| Formula | Case | Theory | Remark | Result |
|---|---|---|---|---|
| attack of aqueous F⁻, accompanied by NH₄⁺, on SiCN (modeled by the Si(CH₂SiH₃)(OH)₂-NHSiH₃ cluster) with rupture of the Si–N bond | microsolvated by 3 additional H2O, c(preassociated etchant) = 1 mol/L, associative path | LC-ωPBE-D3(BJ)/SMD//B3LYP-D4 | this method missed its lab check; in ωB97M-V/SMD it lies below a neighboring minimum, so is no barrier from that side | Gibbs energy of the third transition state relative to the separated reactants (H transfer, 25 °C) 33.9 kJ/mol; Gibbs energy of the fourth transition state relative to the separated reactants (Si-N breaks, 25 °C) 39.2 kJ/mol |
| aqueous-phase oxidation of SiF₃-SiH₃ (a model cluster for silicon) by HO₂⁻ at the Si-Si bond | reactants plus 3 explicit H2O, etchant conc. 1 M, multistep oxidative route | ωB97M-V/C-PCM//B3LYP-D4 | this method missed its lab check; in ωB97M-V/SMD it lies below a neighboring minimum, so is no barrier from that side | Gibbs energy of the third transition state relative to the separated reactants (Si-O breaks, 25 °C) -45.1 kJ/mol |
| breaking of the Si-Si bond in Si(OH)₃-SiH₂PH₂ by HF₂⁻ in water (P-doped silicon modelled as a cluster) | 3 added explicit waters, c(etchant) = 1 mol/L, along the associative path | DLPNO-CCSD(T)/CBS//B3LYP-D4 plus ωB97M-V/SMD solvation | this method missed its lab check; in ωB97M-V/SMD it lies below a neighboring minimum, so is no barrier from that side | Gibbs energy of the third transition state relative to the separated reactants (H transfer, 25 °C) 36.6 kJ/mol |
| HF-mediated Ta–O bond scission in the Ta₂O₅ model cluster TaO(OH)₂-OTaO(OH)₂ in water | 4 additional explicit waters, etchant concentration 1 mol/L, via initial coordination of the entering group to the metal | ωB97M-V/SMD//B3LYP-D4 | this method missed its lab check; the vibrations don't confirm a saddle; includes the metal's uptake of water; the metal may hold too few waters; forms with a further bridge, which can be much lower, were left out | Gibbs energy of the third transition state relative to the separated reactants (Ta-O breaks, 25 °C) -71.5 kJ/mol |